DFT results

With hybrid DFT (HSE06), we obtain for antisite nitrogen on the gallium sublattice in wurtzite gallium mononitride (charge -1, spin 1/2, about Cs symmetry, nucleus: Ga with 4 N at 1.91 to 1.98 Å, 3.0 Å from the atom with the most spin, mean of 2 alike) a ⁶⁹Ga quadrupolar coupling constant C_Q of 15.3 MHz, an asymmetry parameter η of 0.70, a site spin magnetisation (Voronoi-cell integration) of 0.011 electrons, a spin-up minus spin-down s occupation in the atom's PAW sphere of 0.003 electrons, a p-orbital spin population in the atom's PAW sphere of 0.006 electrons and a N_d↑ − N_d↓ in the atom's PAW sphere of 0.002 electrons.